Simulation summary

Q: What does r2SCAN give for Ca₂TaCrC₂N₂ (P6₃/mmc)?
A: The shear modulus is 127 GPa and the Young's modulus is 308 GPa.

Task: estimate the r2SCAN+rVV10 result for Ag₂TeO₂ (P2₁/c).
Answer: density 7.85 g/cm³, energy above competing phases 52 meV/atom, cohesive energy 3.53 eV/atom and states at Fermi level 0.13 per eV per atom

Q: What does r2SCAN+rVV10 give for Mn₃AgAsTe₂ (Imm2)?
A: The volume is 24.4 Å³ per atom.

Task: estimate the r2SCAN+rVV10 result for SrB₂O₃(OH)₂ (P2₁).
Answer: shear modulus 53 GPa and Young's modulus 133 GPa

Task: estimate the r2SCAN result for Sr₄CoN₃ (strontium cobalt nitride) (C2/m).
Answer: formation energy -0.65 eV per atom

Task: estimate the r2SCAN+U+rVV10 result for WOCl3 (P-421m) (remark: the magnetic order is undecided).
Answer: largest atomic moment 0.36 μB, magnetisation 0.00 T and lead of parallel spins over the best other order 0.0 meV per magnetic atom

Q: What does r2SCAN give for Y₂Zn₂TaN₅ (yttrium zinc tantalum nitride) (P1)?
A: The volume is 13.4 Å³ per atom.

Task: estimate the r2SCAN result for the (101) surface of Sc2RhIr11Sn2B2 (P4/mmm).
Answer: surface energy 2.40 J/m²